First-principles data

## K2NaAu3C6 (C2/m)
r2SCAN meta-GGA results
mean electron effective mass: 0.37 m_e

## TaTe4 (P4/mcc), +1.6% uniaxial strain along [001]
PET-OMAD-S (machine-learned potential) results
lowest optical phonon at the zone centre (negative if imaginary): 67.62 cm⁻¹